First-principles data

## amorphous ZrO$_{2}$–IrNi interface
r2SCAN with HSE06 band edges results
remark: a learned potential made the glass; doubtful
hole barrier: 3.25 eV

## GaN channel with an amorphous La$_{0.5}$Si$_{0.5}$O$_{1.27}$N$_{0.32}$ dielectric
r2SCAN with hybrid band edges results
remark: a learned potential made the glass
hole barrier: -0.172 eV